Calculated properties

compound & space group & system & theory & remark & result \\
\hline
amorphous indium gallium zinc oxide with an atomic ratio of In:Ga:Zn = 5:1:6 & - & O atom (bonded to 1 Ga and 2 Zn; 3.42 Å from the defect) at an O vacancy (charge +2; the missing O was bonded to 3 In and 1 Zn; nearest metals In at 2.4 Å, In at 2.5 Å, Zn at 2.7 Å, In at 2.9 Å and Zn at 3.1 Å) & HSE06 on r2SCAN geometries & such values missed their lab check; a learned potential made the glass & electric quadrupole coupling constant C_Q of the O-17 nucleus 3.83 MHz \\
missing O atom near the interface of a SiO2 film on GaN(1-100) & - & mixed Ga/Si coordination (1 Ga, 1 Si), 0.7 Å inside a-SiO2 from interface 2 & HSE & one site in one model & net spin magnetic moment in charge state +2 0.00 Bohr magnetons; minimum cross-vacancy Si-Ga distance, q = +2 4.34 Å \\
a free-standing (001) film of 2 cation layers cut from polar orthorhombic (Pca21) HfO2 & - & polar axis c, 1×2 cell, with 1 × (O²⁻ added on the positive face and O²⁻ taken off on the negative face) per 52 Å² cell, faces named by its polarization as cut & HSE06 on r2SCAN+rVV10 geometries & not checked against measurements; the film left that phase as it relaxed, and what it became depends on the search; rough, as the bare film leaves this phase & energy change relative to the bare film per pair of surface charges added (negative = favorable) 0.110 eV \\
orthorhombic Ca-Cd compound CaCd2 & Imma & structure optimized with r2SCAN, axes chosen so that c > b > a & HSE06 + Boltzmann transport with a constant mean free path & not checked against measurements & transverse orbital magnetoresistance ratio averaged over three axes for field times mean free path of 100 T nm 3.4 %; transverse orbital magnetoresistance ratio averaged over three axes for field times mean free path of 1000 T nm 69 %; longitudinal Lorentz-force magnetoresistance Δρ/ρ_0 (three-axis mean, B × mean free path = 100 T nm) 1.8 %; longitudinal Lorentz-force magnetoresistance Δρ/ρ_0 (three-axis mean, B × mean free path = 1000 T nm) 30 % \\
bare α-Al2O3(0001) & - & C atom (in C2H3O2; bonded to 3 H and C) of reacted acetic acid (split into C2H3O2 (on Al) and H (on O)), coverage 0.73 per nm² & PBEsol ΔSCF on r2SCAN+rVV10 geometries & not checked against measurements; other products may be lower & C 1s core-level shift with respect to C bound to 3 H and another C in gaseous AcOH -0.92 eV \\
amorphous In-Ga mixed oxide with a molar In-to-Ga ratio of 3:1 & - & Ga atom (bonded to 4 O; 3.39 Å from the defect) at an O vacancy (charge +2; the missing O was bonded to 2 In and 1 Ga; nearest metals In at 2.4 Å, In at 2.5 Å, Ga at 3.0 Å, In at 3.2 Å and Ga at 3.4 Å) & HSE06 on r2SCAN geometries & such values missed their lab check; a learned potential made the glass & NQCC C_Q for Ga-71 -16.0 MHz \\
the gas-phase ion-pair formation e⁻ + SnH3(OMe) → SnH3⁻ + OCH3⁺ (rearranged) + e⁻ & - & - & B2GP-PLYP-D3(BJ)//ωB97X-D3(BJ) & not checked against measurements & thermochemical reaction threshold ΔE(0 K) 8.66 eV \\
polar orthorhombic (Pca21) HfO2 with Si on 6.25% of the cation sites, with the dopants filling adjacent cation planes in turn, normal to the polar phase's b axis & - & stress-free, Hf30Si2O64 cell & r2SCAN+rVV10 & not checked against measurements & lattice constant a 5.253 Å; cell length b 4.994 Å; unit-cell parameter c 5.026 Å \\
Si & - & Ru_i, lowest-energy configuration for each charge state & DD-r2SCAN & - & relaxation volume for q = -1, E_F at the VBM -0.4 Å³; relaxation volume of the defect with charge -1, electron chemical potential at the CBM 2.3 Å³; change in formation energy per unit tensile biaxial strain in the (001) plane for charge state -1 with the Fermi level at the valence band maximum 3 meV/%; formation energy strain slope, uniaxial tension ∥ [110], q = -1, E_F − E_VBM = 0 1 meV/% \\
tetragonal WSi2 (tungsten silicide) & I4/mmm & randomly placed interstitial O atoms, N_defects/N_sites = 12.2/100 & GGA-PBEsol & - & closest O···O contact 2.24 Å; closest O···W contact 2.02 Å; closest O···Si contact 1.66 Å; closest W···W contact 2.82 Å; closest W···Si contact 2.37 Å; closest Si···Si contact 2.34 Å \\
gaseous FeCl(CO)4 & - & name: tetracarbonylchloroiron & B2GP-PLYP-D3(BJ)//ωB97X-D3(BJ) & not checked against measurements & vertical ionization energy 9.08 eV \\
BPSG oxide with atomic ratios B/Si = 3/14 and P/Si = 2/14 (simulation cell Si28B6P4O75) & - & reaction P-O + NH3 → P-NH2 + H-O of one molecule with one P-O bond, at a representative 1.57 Å P–O bond, attacked P coordinated by 4 O, leaving O by 1 P and 1 Si, P–O–Si angle 138° & r2SCAN on r2SCAN+rVV10 geometries & not checked against measurements; the glass is a bond-switching model; other bonds change too & energy of the molecular precursor state relative to the gas-phase molecule plus the empty glass -0.23 eV \\
amorphous SiO2 with a surface OH concentration of 4.1 per nm² & - & reaction O-H* + O-SiH2(NEt2)* → (O)2SiH2* + HNEt2 (later ligand exchange; following O-H* + SiH2(NEt2)2 → O-SiH2(NEt2)* + HNEt2; the grafted Si is bonded to one O of the surface), A = 1.45 nm² per surface cell & rev-vdW-DF2//r2SCAN+rVV10 & not checked against measurements; one patch of a glass that a learned potential made & energy of reaction to the separated products, best of the sites examined 0.14 eV \\
clean Rh(111) & - & C atom (in C5H5Ru; bonded to H, 2 C and Ru; one of 5 alike) of the adsorbed product of the step RuCp2 → Ru(C5H5)* + C5H5*, 1.01 nm⁻² coverage & PBEsol ΔSCF on r2SCAN+rVV10 geometries & not checked against measurements; the product may have lower forms & binding-energy shift ΔE_B of the C 1s level from that of C bound to H, 2 C and Ru in gaseous Cp2Ru after addition of the adsorbate-free surface's work function φ -0.35 eV \\
w-AlN:Sc with Sc at 4.17% of cation sites & - & no applied stress, one SQS realization with cell contents Al46Sc2N48 & r2SCAN+rVV10 & - & longitudinal bulk acoustic wave velocity along the c axis, open circuit 10.86 km/s \\
adsorbed B2H6 on clean CoSi2(111) with a Si–Co–Si triple layer as the outermost layer & - & molecular adsorption, coverage 0.91 nm⁻² & r2SCAN+rVV10 & at best metastable, as a reacted form is lower in r2SCAN+rVV10 & Bader charge on the adsorbate (net, positive for electron loss) -0.04 e; ΔΦ -0.04 eV \\
cubic ZrN (zirconium nitride) & Fm-3m & aluminum hopping between interstitial positions & optB86b-vdW on r2SCAN geometries & not checked against measurements & 3D migration barrier 2.12 eV; solution energy at the highest saddle point, relative to bulk Al 10.14 eV \\
hydroxylated bixbyite-type In2O3(111) (3.4 bridging OH nm⁻²) & - & band of the O-H stretch of OH bonded to three In (3 modes per cell), in-plane cell area of 1.8 nm² & r2SCAN+rVV10 & not checked against measurements & IR intensity per cell with the field normal to the surface 47 km/mol \\
NH3-induced splitting of Zr(OH)3-OZr(OH)3 (ZrO2 model cluster) at its Zr–O bond under aqueous conditions & - & microsolvated by 3 extra waters, 1 mol/L etchant, metal binds the entering ligand first & B3LYP-D4/C-PCM & this method missed its lab check; the metal has fewer neighbors than in many solids, so may react far more easily than its film; the metal may hold too few waters; ωB97M-V's barriers on metals are below measured ones; forms with a further bridge, which can be much lower, were left out & Gibbs energy change at 25 °C on going from the structure at the foot of the ωB97M-V barrier to the one at its top 63.9 kJ mol⁻¹ \\
gaseous Zn(OtBu) & - & name: (tert-butoxo)zinc & ωB97M-V without VV10//ωB97X-D3(BJ) & - & dipole moment μ 1.34 D \\
thermal atomic layer deposition of Mo3Si from MoOCl4 followed by SiH4 on the Si-terminated Mo3Si(110) surface & - & doses: 10 Pa for 2 s then 100 Pa for 10 s, with 5 s purges & a mean-field microkinetic model on r2SCAN+rVV10//rev-vdW-DF2 (worse than guessing on published processes) & this model missed its lab check; some by-products' volatility is assumed; saturation is unsure, as dense layers rebuild the surface; self-limited growth, off the film's composition; the amount may depend on the film's assumed reach & net areal density of Mo atoms added per cycle at 400 °C 1.1 atoms/nm²; net areal density of Si atoms added per cycle at 400 °C 2.2 atoms/nm² \\
O/Ru(0001) (EtCp precoverage 1.3 nm⁻²) & - & in-plane cell area 1.59 nm² & optB88-vdW//rev-vdW-DF2 & the same calculation in rev-vdW-DF2 missed its lab check on clean surfaces; the clean surface's cell may differ in width & change in E_ads with respect to the pristine surface (positive = less strongly bound) -0.04 eV \\
SiHCl2(a) → SiCl2(a) + H(a) on the Mo(321) facet & - & - & harmonic transition-state theory on optB88-vdW//rev-vdW-DF2 & the same calculation in rev-vdW-DF2 missed its lab check on barriers; a reactant or product has no intact minimum; further bonds break past the saddle & log10 k_f(200 °C) in s⁻¹ 12.3; log10 k_f(300 °C) in s⁻¹ 12.5; log10 k_f(400 °C) in s⁻¹ 12.6 \\
amorphous In-Ga mixed oxide with a molar In-to-Ga ratio of 1:2 & - & H atom (of a hydroxyl; nearest O at 1.016 and 1.58 Å; its O has Ga at 1.87 Å (which has 4 O), In at 2.17 Å (6 O)) at interstitial H (charge +1; as a hydroxyl; nearest metals Ga at 2.3 Å, In at 2.5 Å, Ga at 2.7 Å, Ga at 2.8 Å and In at 3.1 Å) & LAK on r2SCAN geometries & such values missed their lab check, which had only other elements; a learned potential made the glass & ²H quadrupole coupling constant C_Q 0.157 MHz; quadrupolar asymmetry parameter η_Q 0.14 \\
(10-10)-oriented GaN whose outermost Ga atoms each carry one NH2 and whose outermost N atoms each carry one H & - & Si atom (in C3H9Si; bonded to 3 C, and to N of the surface) of the adsorbed product of the step N-H* + SiMe3(NMe2) → N-SiMe3* + HNMe2, 1.01 nm⁻² coverage & PBEsol ΔSCF on r2SCAN+rVV10 geometries & its lab check passed, but had no case like this; the product may have lower forms & E_B(Si 2p3/2) (adsorbate-free surface E_vac = 0, calibrated to one experimental line) 104.57 eV \\
L12 Al3Sc & - & Al_Sc & r²SCAN & not checked against measurements & one third of the trace of the isotropic elastic dipole tensor, Tr(P)/3 (positive if the defect expands the lattice) -0.4 eV \\
cubic W & Im-3m & Os on W's site at the top of the slip by 1/2[1-11] on (110) & r²SCAN & not checked against measurements & ΔE_seg (site adjacent to the fault plane, nearest position, negative = segregation favored) -0.667 eV; change in fault energy per 1% of sites, estimated for a dilute random solid solution -45.0 mJ/m² \\
non-crystalline InGaZnO4 & - & O atom (bonded to 1 In and 2 Ga; 2.70 Å from the defect) at interstitial H (charge -1; as H on metal; nearest metals Ga at 1.8 Å, In at 1.9 Å, Ga at 2.7 Å, Zn at 3.0 Å and In at 3.1 Å) & r²SCAN & such values missed their lab check; a learned potential made the glass; usually not the lowest form at this charge & electric quadrupole coupling constant C_Q of the O-17 nucleus 4.87 MHz; quadrupolar asymmetry parameter η_Q 0.57 \\
gas-phase dissociative electron attachment e⁻ + SbMe2 → SbMe + CH3⁻ & - & - & B2GP-PLYP-D3(BJ)//ωB97X-D3(BJ) & not checked against measurements & thermochemical reaction threshold ΔE(0 K) 2.26 eV \\
C6H15NO3 dissolved in water & - & singlet, protonated at alcohol O ×3; ligand, in any protonation state: triethanolamine & ωB97M-V/SMD//B3LYP-D4 with 12 explicit outer waters & - & ⟨Σq_IAO⟩ of the outer waters -0.22 e \\
cubic Ru-Al compound RuAl & Pm-3m & dissolved Ag, element-rich limits at μ_i = μ_i(pure element) or where a vacancy formation energy reaches zero, other compounds neglected & PBEsol on r2SCAN geometries & the same calculation in r2SCAN missed its lab check; this route is in doubt & equilibrium activation energy for diffusion by the Ru vacancy mechanism, relative to its most stable site (Ru-rich limit) 4.07 eV; activation energy for Al-vacancy-mediated diffusion at equilibrium under Ru-rich conditions, referenced to the most stable site 7.21 eV; activation energy for Ru-vacancy-mediated diffusion at equilibrium under Al-rich conditions, referenced to the most stable site 2.82 eV; equilibrium activation energy for diffusion by the Al vacancy mechanism, relative to its most stable site (Al-rich limit) 10.96 eV \\
pristine Cu2O(111) & - & ordered monolayer of the carboxylic acid C7H6O2 (R-COOH → RCOO* + H*, R = phenyl, H* on a surface anion) & r2SCAN+rVV10 on rev-vdW-DF2 geometries & this kind of calculation missed its lab check; a non-stoichiometric surface may be more stable; at one density or more, not every molecule is bonded to the surface; at one density or more, protons moved, so the layer isn't quite the equation's product; at one density or more, includes a rearrangement of the surface & most favorable packing density by energy per molecule (3.23 or 4.84) 3.23 molecules/nm² \\